Calculated properties

In8SbP3As4 (R3m) by RPBE (remark: doubtful: it includes the strain energy of another functional's geometry) => mixing enthalpy with respect to R3m In2PAs and R3m In2SbAs 10.87 meV atom⁻¹